Simulation summary

| crystal | symmetry | method | mean atomic volume [Å³/atom] |
|---|---|---|---|
| monoclinic ordered PtS0.5Se1.5 | Cm | rev-vdW-DF2 | 20 |